Computed values

Q: What does GGA-PBEsol give for a (11-20)-oriented ordered AlP0.5As0.5 surface (space group P-6m2, no. 187) (10.9 Å film)?
A: The average nearest-neighbor distance ⟨d_NN⟩ is 2.488 Å, the z_max − z_min of the slab's atomic positions is 11.06 Å and the closest atom–atom distance is 2.458 Å.

Task: estimate the vdW-DF2 result for the (100) surface of Cr2MnZnF8 (space group C2/m) (10.2 Å film) (remark: not the ground state).
Answer: vacuum work function 4.01 eV

Q: What does r²SCAN give for a (11-20)-oriented BeHgS2 surface (space group R3m, no. 160) (3.7 Å film)?
A: The EA is 3.81 eV.

Task: estimate the HSE06 result for the (11-20) surface of MgCrF6 (space group P312) (4.8 Å film).
Answer: highest spin moment of any atom 1.683 μB

Task: estimate the GGA-PBEsol result for an In atom occupying an Al lattice site in a sheet of MgAl2Se4 (1 in 8).
Answer: EA 3.90 eV

Q: What does optB88-vdW give for an In atom occupying a Mg lattice site in MgZr3Ti2 (space group P4/mmm, no. 123) (1 in 4)?
A: The DOS near E_F (about ±0.4 eV) is 1.170 states/eV per atom.

Task: estimate the r²SCAN result for a Ge atom occupying an As lattice site in SrZrAs2O8 (space group C2/m, no. 12) (1 in 6).
Answer: total spin moment per cell 1 μB and highest spin moment of any atom 0.722 μB

Q: What does r²SCAN give for Ba3MoO6 (space group P2_1/c, no. 14)?
A: The calculated widest DOS gap near the Fermi level E_F is 2.562 eV and the calculated energy gap between occupied and unoccupied states is 2.562 eV.

Task: estimate the r²SCAN result for the (101) surface of RhPt5Pd4 (space group P4/mmm) (10.9 Å film).
Answer: average nearest-neighbor distance ⟨d_NN⟩ 2.674 Å, z_max − z_min of the slab's atomic positions 10.18 Å and closest atom–atom distance 2.569 Å

Q: What does HSE06 give for a (010)-oriented InGaAsSb surface (space group Cm, no. 8) (6.5 Å film)?
A: The EA is 4.42 eV.

Task: estimate the r2SCAN+D3(BJ) result for NbW4S5Se5 (space group Cm, no. 8).
Answer: unit-cell edge length a 12.71 Å, unit-cell edge length b 3.272 Å, lattice constant c 14.68 Å, crystallographic density D_x 7.877 g/cm³, average nearest-neighbor distance ⟨d_NN⟩ 2.444 Å and conventional unit cell angle β 107.2 deg

Task: estimate the GGA-PBEsol result for a neutral Ge vacancy defect (next to 2 Ge, 2 Pd and 4 Pt) in Pt7PdGe3Si5 (space group Pm, no. 6) (32-atom cell, from the pure elements).
Answer: formation energy 0.89 eV